DFT results

1. cobalt aluminate spinel: r²SCAN+U net moment 0.00 μB per atom